Simulation summary

HfWO5 [Pmma, no. 51], Hf(W)⁰, 28-atom cell by DFT-r2SCAN -> calculated widest gap near the Fermi level 1.702 eV, calculated gap between filled and empty levels 0.000 eV
theta-aluminum(III) oxide(001) surface [C2/m, no. 12], 5.5 Å film by MACE-MPA-0 (machine-learned potential) -> surface energy 0.9 J/m² [expt.: Al2O3 (phase not stated): mean surface energy = 0.905 J/m² (polycrystal)]
Ga2Al2SiO8(001) surface [C2/m, no. 12], 14.9 Å film by DFT-PBEsol -> electron affinity 4.9 eV
3R-MoSe2 [R3m], sheet, 3 layers by rVV10 (remark: doubtful) -> ionization potential 5.1 eV
TiMoN2 [Pmm2], neutral Ti vacancy, 32-atom cell by DFT-PBEsol -> density of states within about 0.4 eV of the Fermi level 0.269 states/eV per atom
Mg5Zn3O8 [I4/mmm, no. 139] by DFT-PBEsol -> volume 10 Å³ per atom
elemental iron (Fe), (110)-oriented film, about 10 Å thick by DFT-PBE -> density of states within about 0.2 eV of the Fermi level 1.158 states/eV per atom, spin polarisation near the Fermi level 13.56 %, largest spin moment on one atom 2.515 μB
PdIn [R-3m, no. 166] by WC (remark: doubtful) -> density of states within about 0.4 eV of the Fermi level 0.380 states/eV per atom
Bi2TeSSe [Pm, no. 6] by MACE-MPA-0+D3(BJ) (machine-learned potential) -> volume 29 Å³ per atom
CSi7 [Amm2, no. 38] by DFT-r2SCAN -> lattice constant a 3.645 Å, lattice constant b 7.356 Å, lattice constant c 10.39 Å
HfPtSi2 [Pmc21], (010) surface, 13.6 Å film by DFT-r2SCAN -> density of states within about 0.2 eV of the Fermi level 0.498 states/eV per atom
InAl3O6 [R3, no. 146], N(O) (4-fold site), 8.33% N by DFT-PBEsol -> lattice constant a 4.983 Å, lattice constant c 13.38 Å, mean distance from the doped site to its 4 nearest neighbours 2.014 Å, change in volume per atom 1.164 %
In2GaAlAs4 [R3m, no. 160], In(As)⁰ (next to 4 In), 32-atom cell by DFT-r2SCAN (remark: doubtful) -> net spin moment of the cell 0.223 μB, largest spin moment on one atom 0.037 μB
InGaAlN3 [Cm], Ge substituting for In (site 2 of 2), 1 in 6 by LAK -> calculated widest gap near the Fermi level 2.032 eV, calculated gap between filled and empty levels 0.000 eV
Sr4Sc2TaNbO12 [I4/mmm] by optB86b-vdW (remark: doubtful) -> mean electron mass 0.44 electron masses
Li2ZrTeO6 [R3, no. 146], Te(Li)⁰ (site 2 of 2), 40-atom cell, from the pure elements by DFT-PBE -> defect formation energy 7.6 eV